First-principles data

Within HSE06 hybrid DFT, monoclinic Pb8Se3TeS4 (space group #6) is found to have an onset of strong absorption (10 per μm) of 1.794 eV, a reflectance at 589 nm of 45.64 %, a refractive index at 589 nm of 4.979, an extinction coefficient at 589 nm of 0.943, a refractive index at 193 nm of 0.823 and an extinction coefficient at 193 nm of 1.628.

Within DFT (PBEsol), Mo4Fe3 (space group Cmmm) (remark: doubtful) is found to have a lattice constant a of 4.704 Å, a lattice constant b of 8.152 Å and a lattice constant c of 4.782 Å.

A neutral tellurium-site vacancy (V_{Te}) (site 2 of 2) in monoclinic Cd3S2Te (space group #8) (36-atom supercell, elemental reference states) was studied in HSE06 hybrid DFT, where its formation energy equals 2.45 eV.

Within HSEsol, tellurium incorporated on the sulfur sublattice (Te_{S}) (next to 1 Mo and 2 Nb) in a sheet of NbMoS2Se2 (on 1 of 12 sublattice sites) is found to have a density of states within about 0.4 eV of the Fermi level of 0.267 states/eV per atom.